Calculated properties

[ωB97M-V//ωB97X-D3(BJ)] the gas-phase ligand exchange TaH(CH3)2Cl2 + AlH3 → TaH2(CH3)Cl2 + AlH2(CH3) (remark: not checked against measurements): ΔHr(T = 298 K) = 3.7 kJ/mol, reaction Gibbs free energy (T = 100 °C, p = 1 bar) = -5.6 kJ/mol, reaction Gibbs free energy (T = 200 °C, p = 1 bar) = -7.7 kJ/mol, reaction Gibbs free energy (T = 300 °C, p = 1 bar) = -9.8 kJ/mol, reaction Gibbs free energy (T = 400 °C, p = 1 bar) = -11.8 kJ/mol
[r2SCAN] interstitial Cl in amorphous In-Ga-Zn oxide (In:Ga:Zn = 1:3:2) (remark: a learned potential made the glass; not checked against measurements; a lower hop is often missed; one hop doesn't show how mobile it is): spread (standard deviation) across sites of the lowest one-hop diffusion barrier of Cl, charge -1 = 0.72 eV
[r²SCAN+rVV10] vacancy-compensated Gd-doped HfO₂ in the antipolar Pbca structure, 6.25% Gd on cation sites, 1.56% V_O on O sites, in-plane cell vectors of the polar phase's (001) plane scaled by -2% biaxial strain, own orientation of lowest energy, one special quasi-random Hf₃₀Gd₂O₆₃ cell (remark: not checked against measurements): short lattice constant of the pseudocubic cell = 4.936 Å, intermediate axis length of the pseudocubic unit cell = 5.146 Å, longest pseudocubic lattice parameter = 5.254 Å
[r2SCAN] amorphous In-Ga-Zn-O (In:Ga:Zn = 2:3:1), O atom (bonded to 2 Ga and 1 Zn; 3.51 Å from the defect) at an O vacancy (charge 0; the missing O was bonded to 2 Ga and 1 Zn; nearest metals Ga at 1.5 Å, Zn at 1.8 Å, In at 2.5 Å, Ga at 3.0 Å and Zn at 3.2 Å) (remark: such values missed their lab check; a learned potential made the glass): ¹⁷O QCC (C_Q) = 6.08 MHz, asymmetry ηQ of the quadrupole coupling tensor = 0.53
[r²SCAN ΔSCF on r²SCAN+rVV10 geometries] bare TiO₂ anatase (101) surface, Cl atom (bonded to Hf) of intact adsorbed HfCl4, at a coverage of 0.86/nm² (remark: its lab check passed, but had no case like this): Cl 2p3/2 core-level binding energy (CLBE, from the surface's pre-adsorption vacuum level, aligned to one measured peak) = 203.44 eV
[DD-r²SCAN] wurtzite AlN [P63mc], Re on Al's site, net spin 0 μB at charge 0 and 1 μB at charge -1, in a metastable form at charge -1: ε(0/−) − Ev = 5.09 eV, Ec − ε(0/−) = 1.56 eV
[r²SCAN+rVV10] wurtzite GaN with Sr on 16.7% of the cation sites and Sn on 16.7% of the cation sites, stress-free, one quasi-random Ga32Sr8Sn8N48 cell (remark: the gap is narrow, which makes responses unsure): effective polar phonon frequency perpendicular to c = 463 cm⁻¹, c-axis effective polar phonon wavenumber = 384 cm⁻¹
[r²SCAN+rVV10 with HSE06 band edges] ordered GeSe₀.₇₅S₀.₂₅ [#2], Mo on the Ge site (MoGe), ordered alloy, Wyckoff position 2i with 1 S and 2 Se neighbors at an average distance of 2.53 Å: upper limit of the stable charge-state range = 1 e